Simulation summary

PET-OMat-S (machine-learned potential) run on triclinic HgMgAg₂As₂S₆ (space group P1) finished: shear modulus (Hill average) = 13.97 GPa, Young's modulus (Hill average) = 35.82 GPa, Poisson's ratio (Hill average) = 0.282, longitudinal speed of sound in a polycrystal = 3.134 km/s, transverse speed of sound in a polycrystal = 1.728 km/s, elastic Debye temperature = 201.2 K
PET-OMat-S (machine-learned potential) run on hexagonal Nb₅C₆ (space group P6₃/mcm) finished: shear modulus (Hill average) = 124.3 GPa, Young's modulus (Hill average) = 317.1 GPa, elastic constant C11 = 414.6 GPa, elastic constant C12 = 120.2 GPa, elastic constant C13 = 169.0 GPa, elastic constant C33 = 370.4 GPa